DFT (PBEsol) run on FeRuSiP (space group Pm, monoclinic), (1+1) SL finished: avg. distance from Fe to its 6 NNs = 2.315 angstrom, avg. distance from Ru to its 6 NNs = 2.408 angstrom